DFT results

Calculations on H loss from Ta(CH3O)2(NH)* to give Ta(CH3O)2N* and H* on the N-terminated (10-11) facet of epsilon-TaN with rev-vdW-DF2 yield a breaking N-H bond distance at the TS of 1.35 Å, a magnitude of the imaginary frequency at the transition state in the rigid-slab approximation of 1601 cm^-1, a Bader charge on the adsorbate in the transition state (net) of -0.42 e and a zero-point energy contribution to the forward activation barrier of -0.13 eV.